Simulation summary

Compound & Space group & System & Theory & Defect formation enthalpy ΔHf [eV] \\
\hline
In4Al4As3Sb5 & Cm & neutral In interstitial, 32-atom cell, from the pure elements & DFT-r2SCAN & 2.99 \\